Simulation summary

Q: What does r²SCAN give for orthorhombic CdP2 (space group Pna21) (biaxially strained by -1.2% in the (001) plane)?
A: The calculated electronic band gap is 1.6 eV.
Measurements on unstrained CdP2 (phase not stated) find a band gap of 1.93 eV (approximate).